DFT results

Calculations on Rb2N2F in C2/m with PET-MAD-S 1.6 (machine-learned potential) yield an average volume per atom of 21.5 A^3/atom.